First-principles data

HSE06 hybrid DFT run on 4H-SiC, carbon–silicon divacancy, lowest-energy configuration for each charge state (remark: the spin is unsure; not checked against measurements) finished: algebraically smallest eigenvalue of Pij, the elastic dipole tensor, in the 0 charge state (positive if the crystal expands) = -5.4 eV, median of the three elastic dipole tensor eigenvalues for the defect with charge 0 (positive when the crystal tends to expand) = -5.2 eV, highest principal component of the elastic dipole tensor, P_max (charge state 0, positive for expansion of the host) = 4.6 eV
r2SCAN meta-GGA run on Si, substitutional S atom adjacent to a substitutional Te atom, lowest-energy configuration for each charge state finished: lowest principal value of the defect elastic dipole, q = +2, Fermi energy at the valence-band maximum (expansion positive) = 3.5 eV, middle eigenvalue of the elastic dipole tensor, charge state +2, EF at the valence band maximum (positive for lattice expansion) = 3.5 eV, P_max(q = +2, EF = E_VBM), largest eigenvalue of the elastic dipole tensor (positive = expansion) = 17.9 eV
HSE06 hybrid DFT run on θ-Al2O3 (C2/m), Si at an interstitial site, in the lowest-lying minimum on its diffusion path (remark: not checked against measurements) finished: algebraically smallest eigenvalue of Pij, the elastic dipole tensor, in the 0 charge state (positive if the crystal expands) = 6.8 eV, median of the three elastic dipole tensor eigenvalues for the defect with charge 0 (positive when the crystal tends to expand) = 22.9 eV, highest principal component of the elastic dipole tensor, P_max (charge state 0, positive for expansion of the host) = 46.6 eV
r2SCAN meta-GGA run on GaN, Ga-site Li adjacent to N-site P, lowest-energy configuration for each charge state (remark: not checked against measurements) finished: lowest principal value of the defect elastic dipole, q = -1, Fermi energy at the valence-band maximum (expansion positive) = 9.3 eV, middle eigenvalue of the elastic dipole tensor, charge state -1, EF at the valence band maximum (positive for lattice expansion) = 16.6 eV, P_max(q = -1, EF = E_VBM), largest eigenvalue of the elastic dipole tensor (positive = expansion) = 16.6 eV
HSE06 hybrid DFT run on alpha-CaF2, Cr at an interstitial site, in the lowest-lying minimum on its diffusion path (remark: the supercell may bias an open shell's anisotropy; not checked against measurements) finished: lowest principal value of the defect elastic dipole, q = +3, Fermi energy at the valence-band maximum (expansion positive) = 14.6 eV, middle eigenvalue of the elastic dipole tensor, charge state +3, EF at the valence band maximum (positive for lattice expansion) = 19.6 eV, P_max(q = +3, EF = E_VBM), largest eigenvalue of the elastic dipole tensor (positive = expansion) = 23.1 eV
DD-r2SCAN run on m-HfO2, Ni at an interstitial site, lowest-energy configuration for each charge state (remark: the supercell may bias an open shell's anisotropy; not checked against measurements) finished: lowest principal value of the defect elastic dipole, q = +1, Fermi energy at the valence-band maximum (expansion positive) = 2.3 eV, middle eigenvalue of the elastic dipole tensor, charge state +1, EF at the valence band maximum (positive for lattice expansion) = 8.8 eV, P_max(q = +1, EF = E_VBM), largest eigenvalue of the elastic dipole tensor (positive = expansion) = 11.2 eV
HSE06 hybrid DFT run on β-Ga2O3 (C2/m), Ga-site Ca adjacent to O-site Cl, lowest-energy configuration for each charge state (remark: the supercell may bias an open shell's anisotropy; not checked against measurements) finished: lowest principal value of the defect elastic dipole, q = +2, Fermi energy at the valence-band maximum (expansion positive) = 17.9 eV, middle eigenvalue of the elastic dipole tensor, charge state +2, EF at the valence band maximum (positive for lattice expansion) = 23.9 eV, P_max(q = +2, EF = E_VBM), largest eigenvalue of the elastic dipole tensor (positive = expansion) = 27.0 eV
GGA-PBEsol run on cubic Sc2O3, Pt at an interstitial site, in the lowest-lying minimum on its diffusion path (remark: a rival form or path lies close; not checked against measurements) finished: lowest principal value of the defect elastic dipole, q = +2, Fermi energy at the valence-band maximum (expansion positive) = 7.2 eV, middle eigenvalue of the elastic dipole tensor, charge state +2, EF at the valence band maximum (positive for lattice expansion) = 12.2 eV, P_max(q = +2, EF = E_VBM), largest eigenvalue of the elastic dipole tensor (positive = expansion) = 29.3 eV
DD-r2SCAN run on MgO, Mg-site Ga adjacent to H at an interstitial site, lowest-energy configuration for each charge state (remark: not checked against measurements) finished: lowest principal value of the defect elastic dipole, q = -2, Fermi energy at the valence-band maximum (expansion positive) = 28.3 eV, middle eigenvalue of the elastic dipole tensor, charge state -2, EF at the valence band maximum (positive for lattice expansion) = 29.2 eV, P_max(q = -2, EF = E_VBM), largest eigenvalue of the elastic dipole tensor (positive = expansion) = 29.2 eV
DD-r2SCAN run on monoclinic ZrO2, Zr-site Y adjacent to Zr-site Y, lowest-energy configuration for each charge state (remark: the pair may not be bound; not checked against measurements) finished: lowest principal value of the defect elastic dipole, q = -2, Fermi energy at the valence-band maximum (expansion positive) = 12.7 eV, middle eigenvalue of the elastic dipole tensor, charge state -2, EF at the valence band maximum (positive for lattice expansion) = 18.4 eV, P_max(q = -2, EF = E_VBM), largest eigenvalue of the elastic dipole tensor (positive = expansion) = 24.4 eV
r2SCAN meta-GGA run on CuAu-type GaInAs2, In-site Sn adjacent to an In vacancy defect, ordered alloy, ground-state structure in each charge state (remark: not checked against measurements) finished: lowest principal value of the defect elastic dipole, q = -1, Fermi energy at the valence-band maximum (expansion positive) = -16.7 eV, middle eigenvalue of the elastic dipole tensor, charge state -1, EF at the valence band maximum (positive for lattice expansion) = -8.9 eV, P_max(q = -1, EF = E_VBM), largest eigenvalue of the elastic dipole tensor (positive = expansion) = -6.1 eV
HSE06 hybrid DFT run on bixbyite In2O3, In-site Mg adjacent to an In vacancy defect, lowest-energy configuration for each charge state (remark: the supercell may bias an open shell's anisotropy; not checked against measurements) finished: lowest principal value of the defect elastic dipole, q = -1, Fermi energy at the valence-band maximum (expansion positive) = -7.3 eV, middle eigenvalue of the elastic dipole tensor, charge state -1, EF at the valence band maximum (positive for lattice expansion) = 0.6 eV, P_max(q = -1, EF = E_VBM), largest eigenvalue of the elastic dipole tensor (positive = expansion) = 2.2 eV
r2SCAN meta-GGA run on ZrSiO4 (I41/amd), interstitial B, in the lowest form on its migration path (remark: a rival form or path lies close; not checked against measurements) finished: lowest principal value of the defect elastic dipole, q = -1, Fermi energy at the valence-band maximum (expansion positive) = 8.1 eV, middle eigenvalue of the elastic dipole tensor, charge state -1, EF at the valence band maximum (positive for lattice expansion) = 25.3 eV, P_max(q = -1, EF = E_VBM), largest eigenvalue of the elastic dipole tensor (positive = expansion) = 30.1 eV
r2SCAN meta-GGA run on wurtzite AlN (P63mc), Ga on Al's site next to Hf on Al's site, in its lowest form at each charge (remark: not checked against measurements) finished: algebraically smallest eigenvalue of Pij, the elastic dipole tensor, in the 0 charge state (positive if the crystal expands) = 14.1 eV, median of the three elastic dipole tensor eigenvalues for the defect with charge 0 (positive when the crystal tends to expand) = 15.0 eV, highest principal component of the elastic dipole tensor, P_max (charge state 0, positive for expansion of the host) = 16.3 eV
DD-r2SCAN run on GaP, Ga-site Rh, lowest-energy configuration for each charge state (remark: not checked against measurements) finished: lowest principal value of the defect elastic dipole, q = +1, Fermi energy at the valence-band maximum (expansion positive) = -4.3 eV, middle eigenvalue of the elastic dipole tensor, charge state +1, EF at the valence band maximum (positive for lattice expansion) = -3.9 eV, P_max(q = +1, EF = E_VBM), largest eigenvalue of the elastic dipole tensor (positive = expansion) = 2.7 eV
GGA-PBEsol run on bromellite (BeO), Be-site Zn adjacent to a Be vacancy defect, in the lowest-lying minimum on its diffusion path (remark: a rival form or path lies close; not checked against measurements) finished: lowest principal value of the defect elastic dipole, q = -2, Fermi energy at the valence-band maximum (expansion positive) = 7.3 eV, middle eigenvalue of the elastic dipole tensor, charge state -2, EF at the valence band maximum (positive for lattice expansion) = 23.0 eV, P_max(q = -2, EF = E_VBM), largest eigenvalue of the elastic dipole tensor (positive = expansion) = 23.7 eV
HSE06 hybrid DFT run on C (Fd-3m), Be on C's site next to a vacancy of C, in its lowest form at each charge finished: lowest principal value of the defect elastic dipole, q = -2, Fermi energy at the valence-band maximum (expansion positive) = -12.7 eV, middle eigenvalue of the elastic dipole tensor, charge state -2, EF at the valence band maximum (positive for lattice expansion) = 14.3 eV, P_max(q = -2, EF = E_VBM), largest eigenvalue of the elastic dipole tensor (positive = expansion) = 14.3 eV
r2SCAN meta-GGA run on rutile GeO2 (P42/mnm), N on O's site next to N on O's site, in its lowest form at each charge (remark: the supercell may bias an open shell's anisotropy; not checked against measurements) finished: lowest principal value of the defect elastic dipole, q = -1, Fermi energy at the valence-band maximum (expansion positive) = 4.7 eV, middle eigenvalue of the elastic dipole tensor, charge state -1, EF at the valence band maximum (positive for lattice expansion) = 8.4 eV, P_max(q = -1, EF = E_VBM), largest eigenvalue of the elastic dipole tensor (positive = expansion) = 9.3 eV
RPBE run on Al (Fm-3m), Au on Al's site next to a vacancy of Al, in the lowest form on its migration path (remark: a rival form or path lies close; the same calculation in PBEsol missed its lab check) finished: P_min, lowest principal value of the elastic dipole tensor Pij (P > 0 for expansion) = -3.3 eV, median of the three elastic dipole tensor eigenvalues (positive when the crystal tends to expand) = -2.1 eV, maximum eigenvalue of the elastic dipole tensor Pij (positive = expansive) = -1.9 eV
HSE06 hybrid DFT run on HfSiO4 (I41/amd), F on O's site next to Ti on Hf's site, in its lowest form at each charge (remark: the supercell may bias an open shell's anisotropy; not checked against measurements) finished: lowest principal value of the defect elastic dipole, q = -1, Fermi energy at the valence-band maximum (expansion positive) = 5.6 eV, middle eigenvalue of the elastic dipole tensor, charge state -1, EF at the valence band maximum (positive for lattice expansion) = 8.0 eV, P_max(q = -1, EF = E_VBM), largest eigenvalue of the elastic dipole tensor (positive = expansion) = 12.7 eV
DD-r2SCAN run on HfZrO4 (Pc), Al on Zr's site next to Y on Hf's site, an ordered alloy, in its lowest form at each charge (remark: not checked against measurements) finished: algebraically smallest eigenvalue of Pij, the elastic dipole tensor, in the 0 charge state (positive if the crystal expands) = 4.0 eV, median of the three elastic dipole tensor eigenvalues for the defect with charge 0 (positive when the crystal tends to expand) = 11.1 eV, highest principal component of the elastic dipole tensor, P_max (charge state 0, positive for expansion of the host) = 12.1 eV
r2SCAN meta-GGA run on beta-Si3N4 (P63/m), B on Si's site next to Hf on Si's site, in its lowest form at each charge (remark: the supercell may bias an open shell's anisotropy; not checked against measurements) finished: algebraically smallest eigenvalue of Pij, the elastic dipole tensor, in the 0 charge state (positive if the crystal expands) = 1.1 eV, median of the three elastic dipole tensor eigenvalues for the defect with charge 0 (positive when the crystal tends to expand) = 5.3 eV, highest principal component of the elastic dipole tensor, P_max (charge state 0, positive for expansion of the host) = 14.3 eV
HSE06 hybrid DFT run on zinc-blende ZnS (F-43m), Na on Zn's site next to Na on Zn's site, in its lowest form at each charge (remark: the pair may not be bound; not checked against measurements) finished: lowest principal value of the defect elastic dipole, q = -2, Fermi energy at the valence-band maximum (expansion positive) = 10.1 eV, middle eigenvalue of the elastic dipole tensor, charge state -2, EF at the valence band maximum (positive for lattice expansion) = 12.3 eV, P_max(q = -2, EF = E_VBM), largest eigenvalue of the elastic dipole tensor (positive = expansion) = 12.4 eV
DD-r2SCAN run on alpha-quartz SiO2 (P3221), O-site F adjacent to Si-site Sn, lowest-energy configuration for each charge state (remark: not checked against measurements) finished: lowest principal value of the defect elastic dipole, q = +1, Fermi energy at the valence-band maximum (expansion positive) = -4.8 eV, middle eigenvalue of the elastic dipole tensor, charge state +1, EF at the valence band maximum (positive for lattice expansion) = 0.7 eV, P_max(q = +1, EF = E_VBM), largest eigenvalue of the elastic dipole tensor (positive = expansion) = 8.4 eV